[PBE0, of the electrons alone, at long wavelengths] monoclinic actinium zirconium niobium oxide AcZrNbO6 (P2/m): birefringence magnitude = 0.167, index of refraction = 1.976
[r²SCAN with the coupling to phonons] orthorhombic AcZn2 intermetallic (Imma): electronic specific heat coefficient γ calculated with r2SCAN = 14.69 mJ/(mol K²)
[DFT-r2SCAN] monoclinic As3Hg2P (C2), (021) facet: surface energy σ = 0.37 J/m^2
[r²SCAN+DMFT at 600 K with a fixed double counting] tetragonal Fe9Sn intermetallic (P4/m), double counting: fixed, bands: r2scan, kelvin: 600: relative change in resistivity for a tenfold reduction in the assumed scattering rate = 4 %, thermoelectric power factor S²σ of the paramagnetic phase at 600 K from DMFT = 0.0 μW/(cm K²), κe(600 K) from paramagnetic DMFT = 12.3 W/m·K
[DFT-r2SCAN] rhombohedral strontium hafnium oxide SrHfO3 (R-3c): high-frequency dielectric constant = 4.08, lowest Γ-point optical vibrational wavenumber = -32 1/cm, highest zone-centre vibrational frequency including the LO shift = 825 1/cm
[r²SCAN+rVV10] monoclinic Ag2In2S3Te (C2): theoretical density = 5.29 g/cc, formation energy ΔEcp relative to the most competing phases = 43 meV atom⁻¹, E_coh = 3.40 eV/atom
[DFT-r2SCAN] CuGaGeSiAs2P2 (P1), (01-2) surface (remark: may be polar): surface energy σ = 0.87 J/m^2
[r²SCAN+rVV10] TlSbAsO6 (P312): K0 = 115 GPa
[DFT-PBEsol] tetragonal Cu3Ga intermetallic (I4/mmm): K0 = 152 GPa
[Eliashberg theory (on r²SCAN's linear response, with PBEsol's spin-orbit correction)] orthorhombic niobium telluride NbTe3 (Cmcm): product λ⟨ω²⟩ of EPC constant and mean square phonon frequency = 99 meV², r2SCAN logarithmically averaged phonon energy ħω_log, with the spin-orbit coupling correction if any = 11.3 meV
[DFT-HSE06] Cs4HgCdSn2 (Pmma): calculated VBM–CBM gap = 0.62 eV
[DFT-r2SCAN] orthorhombic GeSi5 (Pbam): formation energy per atom = 0.04 eV/atom
[DFT-r2SCAN] hexagonal molybdenum silicide Mo2Si (P6222): K0 = 261 GPa
[DFT-r2SCAN] orthorhombic niobium germanide NbGe2 (Cmcm): theoretical density = 7.86 g/cc, formation energy ΔEcp relative to the most competing phases = 148 meV atom⁻¹, E_coh = 4.90 eV/atom, density of states at the Fermi level = 0.51 per eV per atom [observed: NbGe2 (CrSi2 type, P6222): density = 8.2 g/cm³ (x-ray density)]
[DFT-r2SCAN] ZnPt2O3 (I-4m2): total magnetic moment per atom = 0.00 μB per atom
[r²SCAN+U] cubic cadmium manganese iron oxide CdMnFe4O8 (F-43m): theoretical density = 5.34 g/cc, formation energy ΔEcp relative to the most competing phases = 17 meV atom⁻¹
[AMSET without the carriers' screening of phonons (r²SCAN's bands fitted to HSE06's, with spin-orbit coupling)] orthorhombic strontium cadmium antimonide Sr2CdSb2 (Cmc21), temperature: 600, bands: hse06, carriers: holes, doping: 19: μp at 600 K from AMSET = 32 cm²/Vs, second-best-axis μp at 600 K computed with AMSET = 31 cm²/Vs, fraction of hole scattering due to polar phonons in the pure crystal at 600 K = 96 %, 1/τ_POP (holes, pure crystal, 600 K) = 113.5 per ps, AMSET carrier mobility at a p-type doping level of 10¹⁹ cm⁻³ and T = 600 K = 30 cm²/Vs, AMSET electrical conductivity at 600 K for a hole concentration of 10¹⁹ cm⁻³ = 47 S/cm
[DFT-HSE06] hexagonal titanium molybdenum nitride TiMo3N4 (P-6m2): total magnetic moment per atom = 0.00 μB per atom
[r²SCAN+rVV10] hexagonal potassium niobium telluride KNbTe2 (P-6m2): atomic volume = 27.8 A^3/atom
[r²SCANh] trigonal indium aluminum bismuth antimonide InAl4BiSb4 (P3m1): total magnetic moment per atom = 0.00 μB per atom
[DD-r²SCANH] orthorhombic titanium oxide TiO2 (Pbcn): calculated VBM–CBM gap = 3.98 eV [observed: TiO2 (phase not stated): band gap = 3.2 eV]
[DFT-r2SCAN] B19 IrW (Pmma): K0 = 359 GPa
[DFT-PBEsol] B3 BeTe: total magnetic moment per atom = 0.00 μB per atom
[DFT-HSE06] tetragonal Ba2O2S2Sn (I4/mmm): calculated VBM–CBM gap = 1.86 eV